{"formula": "Na₅Zr₂F₁₃", "sg": "No. 12", "xc": "r2SCAN", "density [g/cc]": 3.42, "E_compound − E_competing phases [meV per atom]": -13, "atomization energy per atom [eV/atom]": 5.00}